DFT results

We ran r2SCAN on tetragonal Y$_2$Ir$_3$CuAl$_4$ (P-4m2, No. 115) and found that its average atomic basin volume of yttrium from Bader analysis is 15.2 Å³, its average atomic basin volume of iridium from Bader analysis is 33.4 Å³, its average atomic basin volume of copper from Bader analysis is 17.7 Å³ and its average atomic basin volume of aluminum from Bader analysis is 7.0 Å³. We ran r²SCAN+rVV10 on orthorhombic UTeSe (Pnma, No. 62) and found that its average atomic basin volume of uranium from Bader analysis is 20.8 Å³, its average atomic basin volume of tellurium from Bader analysis is 32.9 Å³ and its average atomic basin volume of selenium from Bader analysis is 25.1 Å³. We ran r2SCAN on tetragonal Na$_5$Sr$_3$ (P4/mmm, No. 123) and found that its average atomic basin volume of sodium from Bader analysis is 32.6 Å³ and its average atomic basin volume of strontium from Bader analysis is 64.5 Å³. When half-Heusler HfPdSn is calculated with r2SCAN, the average atomic basin volume of hafnium from Bader analysis is 15.4 Å³, the average atomic basin volume of palladium from Bader analysis is 23.1 Å³ and the average atomic basin volume of tin from Bader analysis is 24.6 Å³. When rhombohedral In$_{12}$Ga$_6$Ge (R-3, No. 148) is calculated with r2SCAN, the average atomic basin volume of indium from Bader analysis is 26.6 Å³, the average atomic basin volume of gallium from Bader analysis is 21.5 Å³ and the average atomic basin volume of germanium from Bader analysis is 20.0 Å³. When Hf4Al3C6 (P63/mmc) is calculated with r2SCAN, the average atomic basin volume of hafnium from Bader analysis is 11.3 Å³, the average atomic basin volume of aluminum from Bader analysis is 4.1 Å³ and the average atomic basin volume of carbon from Bader analysis is 16.4 Å³. We ran r2SCAN on cubic Ba$_{12}$CaAg$_6$ (Im-3, No. 204) and found that its average atomic basin volume of barium from Bader analysis is 43.4 Å³, its average atomic basin volume of calcium from Bader analysis is 87.2 Å³ and its average atomic basin volume of silver from Bader analysis is 45.1 Å³. When hexagonal CaPd$_2$Al$_3$ (P6/mmm, No. 191) is calculated with r2SCAN, the average atomic basin volume of calcium from Bader analysis is 13.6 Å³, the average atomic basin volume of palladium from Bader analysis is 28.7 Å³ and the average atomic basin volume of aluminum from Bader analysis is 12.1 Å³. We ran r2SCAN on ZnBeS2 (I-42d) and found that its average atomic basin volume of zinc from Bader analysis is 12.7 Å³, its average atomic basin volume of beryllium from Bader analysis is 2.0 Å³ and its average atomic basin volume of sulfur from Bader analysis is 26.2 Å³. We ran r2SCAN on TmRh2Ge2 (I4/mmm) and found that its average atomic basin volume of thulium from Bader analysis is 15.6 Å³, its average atomic basin volume of rhodium from Bader analysis is 18.4 Å³ and its average atomic basin volume of germanium from Bader analysis is 16.5 Å³. When orthorhombic C$_{14}$H$_8$O$_3$ (P2$_1$2$_1$2, No. 18) is calculated with r²SCAN+rVV10, the average atomic basin volume of carbon from Bader analysis is 9.7 Å³, the average atomic basin volume of hydrogen from Bader analysis is 5.9 Å³ and the average atomic basin volume of oxygen from Bader analysis is 16.6 Å³. We ran r2SCAN on ZrVMn (Amm2) and found that its average atomic basin volume of zirconium from Bader analysis is 16.0 Å³, its average atomic basin volume of vanadium from Bader analysis is 15.8 Å³ and its average atomic basin volume of manganese from Bader analysis is 17.6 Å³. We ran r2SCAN on monoclinic Ba$_2$AgSn (P2$_1$/m, No. 11) and found that its average atomic basin volume of barium from Bader analysis is 33.9 Å³, its average atomic basin volume of silver from Bader analysis is 38.5 Å³ and its average atomic basin volume of tin from Bader analysis is 48.8 Å³. When Ni6RhIr (P-6m2) is calculated with r2SCAN, the average atomic basin volume of nickel from Bader analysis is 10.3 Å³, the average atomic basin volume of rhodium from Bader analysis is 14.4 Å³ and the average atomic basin volume of iridium from Bader analysis is 16.3 Å³. We ran r2SCAN on orthorhombic Ti$_5$Ru$_6$Sn (Immm, No. 71) and found that its average atomic basin volume of titanium from Bader analysis is 9.1 Å³, its average atomic basin volume of ruthenium from Bader analysis is 19.3 Å³ and its average atomic basin volume of tin from Bader analysis is 15.8 Å³. We ran r2SCAN on triclinic Cu$_2$NiSnSe$_4$ (CNTSe) (P1, No. 1) and found that its average atomic basin volume of copper from Bader analysis is 15.1 Å³, its average atomic basin volume of nickel from Bader analysis is 14.5 Å³, its average atomic basin volume of tin from Bader analysis is 21.8 Å³ and its average atomic basin volume of selenium from Bader analysis is 28.1 Å³. We ran r2SCAN on trigonal MgBe$_2$P$_2$ (P-3m1, No. 164) and found that its average atomic basin volume of magnesium from Bader analysis is 5.8 Å³, its average atomic basin volume of beryllium from Bader analysis is 2.2 Å³ and its average atomic basin volume of phosphorus from Bader analysis is 30.6 Å³. We ran r2SCAN on Hf2Nb4Al3C3 (C2/c) and found that its average atomic basin volume of hafnium from Bader analysis is 14.0 Å³, its average atomic basin volume of niobium from Bader analysis is 14.7 Å³, its average atomic basin volume of aluminum from Bader analysis is 19.7 Å³ and its average atomic basin volume of carbon from Bader analysis is 11.8 Å³. We ran r2SCAN on ScZrRuGa (P4mm) and found that its average atomic basin volume of scandium from Bader analysis is 10.8 Å³, its average atomic basin volume of zirconium from Bader analysis is 14.5 Å³, its average atomic basin volume of ruthenium from Bader analysis is 23.5 Å³ and its average atomic basin volume of gallium from Bader analysis is 22.4 Å³. When orthorhombic Li$_2$CuO$_2$ (lithium cuprate) (Immm, No. 71) is calculated with r²SCAN+U, the average atomic basin volume of lithium from Bader analysis is 2.9 Å³, the average atomic basin volume of copper from Bader analysis is 13.1 Å³ and the average atomic basin volume of oxygen from Bader analysis is 14.8 Å³. We ran r2SCAN on La7VO7Se5 (Cmcm) and found that its average atomic basin volume of lanthanum from Bader analysis is 20.1 Å³, its average atomic basin volume of vanadium from Bader analysis is 10.2 Å³, its average atomic basin volume of oxygen from Bader analysis is 13.9 Å³ and its average atomic basin volume of selenium from Bader analysis is 33.9 Å³. When trigonal Pa$_2$CH$_2$ (P-3m1, No. 164) is calculated with r2SCAN, the average atomic basin volume of protactinium from Bader analysis is 20.7 Å³, the average atomic basin volume of carbon from Bader analysis is 13.7 Å³ and the average atomic basin volume of hydrogen from Bader analysis is 6.7 Å³. We ran r²SCAN+U on orthorhombic Eu$_2$BiFeO$_7$ (Imma, No. 74) and found that its average atomic basin volume of europium from Bader analysis is 15.3 Å³, its average atomic basin volume of bismuth from Bader analysis is 12.7 Å³, its average atomic basin volume of iron from Bader analysis is 7.7 Å³ and its average atomic basin volume of oxygen from Bader analysis is 13.5 Å³. We ran r2SCAN on hexagonal LaZrNi$_8$B$_2$ (P6/mmm, No. 191) and found that its average atomic basin volume of lanthanum from Bader analysis is 18.9 Å³, its average atomic basin volume of zirconium from Bader analysis is 13.4 Å³, its average atomic basin volume of nickel from Bader analysis is 12.3 Å³ and its average atomic basin volume of boron from Bader analysis is 7.5 Å³.